Calculated properties

AlCu₂ in #164 by HSE06 => theoretical band-gap energy 0.00 eV
ordered K₂NaAs₀.₅P₀.₅ in #187 by r²SCAN0 => theoretical band-gap energy 1.72 eV